First-principles data

According to PET-OMAD-S (machine-learned potential), scheelite-type barium tungstate has an average volume per atom of 16.5 Å³ per atom.